ordered Sn0.6Ge0.4SSe in Cm, 2D form, 1 monolayer by rVV10 → formation energy -0.19 eV/atom
SrInN, thin film exposing the (100) face, around 10 Å in thickness, indices relative to the ordered structure's axes by MS0 → work function 2.95 eV
K2AcLaS4 in P2/m, neutral actinium-site vacancy (VAc), supercell of 32 atoms by DD-r2SCANH → calculated widest gap near the Fermi level 2.747 eV, calculated gap between filled and empty levels 0.855 eV, net spin moment of the cell 3 μB, largest spin moment on one atom 0.548 μB
NbMn4P2 in P42/mnm, (001) surface, 9.0 Å film by HISS → calculated band gap 0.00 eV
copper(II) tetracyanidoborate (CuB2C8N8) in C2/m, 2D form, 1 monolayer by rVV10 → magnetic moment 0.05 μB/atom
Mg3Sn5O8 in Pm, neutral oxygen-site vacancy (VO) (site 4 of 8), 32-atom supercell, elemental reference states by r2SCAN+D3(BJ) → formation energy 4.54 eV
RuCo3Si8 in Fmmm, neutral Si-on-Co antisite (site 2 of 2), 24-atom cell, from the pure elements by PET-OMat-S (machine-learned potential) → formation energy 1.76 eV
calcium hafnium sulfide (CaHfS3) in Pnma by DFT-HSE06 → calculated band gap 2.34 eV
Cs3Cl2Br in P-3m1, (10-10) surface, 8.6 Å thick by HSE06@PBE → electron affinity 1.51 eV
L10 VIr in P4/mmm, tin on the iridium site (Sn_Ir), 1 of 16 replaced by optB88-vdW → density of states within about 0.4 eV of the Fermi level 0.960 states/eV per atom
Co3Sn7 in Im-3m, neutral cobalt-site vacancy (VCo), 40-atom cell, Co-rich growth conditions by DFT-r2SCAN → formation energy 1.06 eV
MgRh3In2 in P-3m1, (11-20) surface, 8.9 Å thick by MVS → work function 4.37 eV
TiTaB3 in Cmcm by MACE-MPA-0 (machine-learned potential) → volume 9.7 Å³/atom
BaIrPdIn2 in P4/nmm, neutral antisite indium on the iridium sublattice (InIr), supercell of 30 atoms by DFT-r2SCAN → density of states within about 0.4 eV of the Fermi level 0.539 states/eV per atom
Ca3Mg4 in P63/m, (10-10) surface, 8.1 Å film by MEAM (force field) → surface energy 0.53 J/m2
Ru9Ir7 in P3m1 by rSCAN → density of states within about 0.4 eV of the Fermi level 0.888 states/eV per atom
cubic double perovskite barium yttrium niobate, (110) surface, 11.9 Å thick by AM05 → ionization potential 4.93 eV
Y2CoIn in Cmcm by DFT-r2SCAN → volume 23.8 Å³/atom
EuGe2-type barium silicide, neutral interstitial potassium (K_i), supercell of 54 atoms by AM05 (remark: doubtful: the cells may differ in a second way, such as a distortion that only some of them made, so their differences needn't come from the stated change) → density of states within about 0.4 eV of the Fermi level 0.336 states/eV per atom
Fe4Co in Fmmm, (010) surface, 7.9 Å thick by optB88-vdW (remark: doubtful: it includes the strain energy of another functional's geometry) → surface energy 2.79 J/m2
InGa2N2As in P3m1 by DFT-r2SCAN → volume 16.3 Å³/atom
La3Pd2Si2N3 in I4/mmm, (100) surface, 7.7 Å thick by DFT-PBEsol → work function 2.88 eV
ordered Hf0.5Ti0.5Ge2 in C2/m by DFT-r2SCAN → density of states within about 0.4 eV of the Fermi level 0.540 states/eV per atom
Ru4CoAl5 in P4/mmm, (110) surface, 6.3 Å thick by DFT-PBEsol → work function 4.83 eV